Computed values

Si3Ge (P-4m2) with a substitutional N concentration of 7.5×10²⁰/cm³ (6.25% of Ge lattice sites), ordered alloy, periodic array of neutral dopants, at the undoped r2SCAN lattice, site symmetry m, no spin-orbit coupling
functional: HSE06 on r2SCAN geometries
remark: not checked against measurements
calculated band gap of the undoped host: 0.907 eV

amorphous 5:1:3 indium-gallium-zinc oxide, O atom (bonded to 3 In; 3.25 Å from the defect) at an O vacancy (charge 0; the missing O was bonded to 4 In; nearest metals In at 1.8 Å, In at 2.2 Å, In at 2.3 Å, In at 2.5 Å and In at 3.7 Å)
functional: r2SCAN
remark: not checked against measurements; a learned potential made the glass; with the core hole its sign may differ
initial-state O 1s binding-energy shift (relative to its element's mean in the defect-free film): -0.44 eV
initial-state O 1s binding-energy shift (relative to the same atom without the defect): 0.08 eV

one nickel atom incorporated on the cobalt sublattice of CoSi at 0.9 Å below the Co/Si-terminated (100) face
functional: RPBE on rescaled rev-vdW-DF2 geometries
remark: the same calculation in rev-vdW-DF2 missed its lab check on pure metals
segregation energy (from the like site 4.3 Å deep, negative if this site is favored): -0.06 eV

hafnium oxide HfO2 (Pca2_1), Cu(i) defect, in the lowest-lying minimum on its diffusion path
functional: r2SCAN
remark: not checked against measurements
relaxation volume (charge +2, Fermi level at the valence band top): 11.0 Å³
relaxation volume (charge +2, Fermi level at the conduction band bottom): 14.6 Å³